r2SCAN predicts that hexagonal Pd$_{2}$Ge(10$\bar{1}$1) surface has a surface energy per unit area of 1.37 J m-2. r2SCAN gives the (0001) surface of Ti3B8O6N8 (P-3) a surface energy per unit area of 0.06 J m-2. r2SCAN gives LaAl$_{3}$C$_{3}$(10$\bar{1}$0) surface (P6$_{3}$/mmc) a surface energy per unit area of 1.36 J m-2. r2SCAN predicts that Ir$_{5}$Si$_{4}$(001) surface (P$\bar{1}$) has a surface energy per unit area of 1.73 J m-2. r2SCAN+rVV10 predicts that the (120) surface of Mg3V2O8 (Cmce) has a surface energy per unit area of 1.32 J m-2. r2SCAN+U+rVV10 gives Tl$_{3}$V$_{5}$O$_{14}$(10$\bar{1}$2) surface (P31m) (remark: perhaps lowered by a distortion) a surface energy per unit area of 0.59 J m-2. r2SCAN+rVV10 predicts that NiRhAs(211) surface (P4/nmm) (no spin) has a surface energy per unit area of 1.90 J m-2. r2SCAN predicts that Na$_{2}$Sn$_{3}$O$_{7}$(001) surface (P$\bar{1}$) has a surface energy per unit area of 0.41 J m-2. r2SCAN gives the (001) surface of RbGaC9Te2 (Fmmm) a surface energy per unit area of 0.03 J m-2. r2SCAN gives CrFe$_{2}$(01$\bar{1}$1) surface (P$\bar{3}$m1) a surface energy per unit area of 2.31 J m-2. r2SCAN gives ZnReSiO$_{2}$N$_{2}$(001) surface (P$\bar{4}$m2) (remark: may be polar) a surface energy per unit area of 1.75 J m-2. r2SCAN gives Ir$_{4}$SnSb$_{3}$(100) surface (Pmm2) a surface energy per unit area of 1.33 J m-2. r2SCAN predicts that TiGeF$_{6}$(001) surface (P1) has a surface energy per unit area of 0.06 J m-2. r2SCAN predicts that a (001)-oriented IrBi2 surface (P2_1/c, No. 14) has a surface energy per unit area of 0.86 J m-2. r2SCAN gives LaMgGe(001) surface (P4/nmm) a surface energy per unit area of 0.83 J m-2. r2SCAN+rVV10 predicts that alpha-V$_{2}$O$_{5}$(001) surface has a surface energy per unit area of 0.26 J m-2. r2SCAN+rVV10 gives the (11-20) surface of BN (P3m1) a surface energy per unit area of 3.07 J m-2. r2SCAN predicts that the (110) surface of Ca3(PO4)2 (P-1) has a surface energy per unit area of 0.69 J m-2. r2SCAN gives FeAlCrO$_{4}$(001) surface (Imma) (remark: may be polar) a surface energy per unit area of 1.37 J m-2. r2SCAN predicts that YRh$_{3}$(0001) surface (R$\bar{3}$m) has a surface energy per unit area of 1.94 J m-2. r2SCAN gives BiMg$_{4}$Se$_{2}$I(101) surface (I$\bar{4}$) a surface energy per unit area of 0.44 J m-2. PBEsol gives Ta$_{2}$ReZn(110) surface (Fm$\bar{3}$m) a surface energy per unit area of 2.13 J m-2. r2SCAN predicts that monoclinic BaSi$_{2}$O$_{5}$(001) surface (remark: may be polar) has a surface energy per unit area of 1.17 J m-2. r2SCAN+rVV10 predicts that the (10-14) surface of AlSi3AsSe6 (R3m) has a surface energy per unit area of 0.36 J m-2. r2SCAN predicts that the (110) surface of Cr5B4 (P42/mmc) has a surface energy per unit area of 2.72 J m-2. PBEsol predicts that PtInSi$_{4}$P$_{3}$(010) surface (P1) (remark: may be polar) has a surface energy per unit area of 0.92 J m-2. r2SCAN gives the (112) surface of Ta5GeB2 (I4/mcm) a surface energy per unit area of 3.17 J m-2. r2SCAN predicts that BaYCuTe$_{3}$(001) surface (Cmcm) has a surface energy per unit area of 0.45 J m-2. r2SCAN gives Ni$_{2}$As(130) surface (Cmc2$_{1}$) (no spin) a surface energy per unit area of 1.28 J m-2. r2SCAN gives the (001) surface of Ta2Ni3Pd3 (P4mm) (no spin) a surface energy per unit area of 2.16 J m-2. r2SCAN+rVV10 gives K$_{2}$In$_{2}$GeSe$_{6}$(100) surface (Cc) (remark: may be polar) a surface energy per unit area of 0.42 J m-2. r2SCAN predicts that the (107) surface of Y3Ni8Ge8 (I4/mmm) (no spin) has a surface energy per unit area of 1.27 J m-2.